crystal & symmetry & system & theory & remark & result \\
\hline
strontium zinc platinum oxide (Sr$_3$ZnPtO$_6$) & R$\bar{3}$c & V$_{\mathrm{O}}$ defect, in the growth that favours it most & r²SCAN with HSE06 band edges & further charges may be stable & formation energy with Fermi level at valence band top (charge +2) -0.18 eV; formation energy with Fermi level at valence band top (charge +1) 0.20 eV; formation energy with Fermi level at valence band top (charge 0) 1.54 eV \\
Ti3NbN4 & Pm-3m & dilute In solute & DFT-r2SCAN & it replaces Nb; with a chemical potential of -1.65 eV for the replaced atom & heat of solution from its element 2.49 eV \\
C$_8$H$_{12}$Li$_2$N$_2$O$_{13}$ (1 0 0) & P2$_1$/m & terminated by 2 H, with H$_2$O$_4$ beneath & r²SCAN+rVV10 & - & filled surface states above valence top 0.21 eV; tensile surface stress averaged over directions 0.5 N/m \\
BaTa$_2$O$_6$ (barium metatantalate) & P$\bar{3}$1m & neutral V$_{\mathrm{Ta}}$ defect, Ta-rich & DFT-r2SCAN & - & defect formation energy 15.11 eV \\
Ag$_4$P$_2$S$_7$ & C2/c & N$_{\mathrm{S}}$ defect, site 4e at 0 -0.0 0.25 & r²SCAN with HSE06 band edges & - & transition level above valence band (0/-1) 0.15 eV; transition level below conduction band (0/-1) 2.75 eV \\
calcium niobium oxide (Ca$_6$NbO$_8$) & Fm$\bar{3}$m & (1 1 0) face, terminated by a half layer of Ca, with 2 O beneath, from the bulk band edges & DFT-HSE06 & - & ionization energy 3.66 eV \\
Se$_2$TeY$_2$ & Immm & N$_{\mathrm{Te}}$ defect & r²SCAN+rVV10 with HSE06 band edges & further charges may be stable & zero phonon line (electron capture at charge 0) 1.82 eV; relaxation energy (electron capture at charge 0) 0.38 eV; mean phonon energy (electron capture at charge 0) 21 meV; lower bound on the Huang Rhys factor (electron capture at charge 0) 18.3; classical barrier to nonradiative capture (electron capture at charge 0) 1.39 eV; emission peak if radiative (electron capture at charge 0) 1.45 eV \\
cubic yttrium sesquioxide & - & Pd$_{\mathrm{i}}$ defect, in the growth that favours it most & r²SCAN with HSE06 band edges & further charges may be stable & formation energy with Fermi level at valence band top (charge +4) -3.23 eV; formation energy with Fermi level at valence band top (charge +3) -2.43 eV; formation energy with Fermi level at valence band top (charge +2) -1.14 eV; formation energy with Fermi level at valence band top (charge +1) 0.90 eV; formation energy with Fermi level at valence band top (charge 0) 3.77 eV; formation energy with Fermi level at valence band top (charge -1) 9.04 eV \\